Q: What does r²SCAN ΔSCF on r²SCAN+rVV10 geometries give for a surface In atom (bonded to 4 O; 1.1 Å below the surface's top heavy atom) of pristine am-InGaZnO4 surface (remark: its lab check passed, but had no case like this; one small patch, and a learned potential made the glass)?
A: The ΔBE(In 3d5/2) vs. the substrate peak is -0.16 eV, the initial-state term of ΔEB(In 3d5/2) relative to the substrate line is -0.35 eV and the final-state term of ΔEB(In 3d5/2) relative to the substrate peak is 0.19 eV.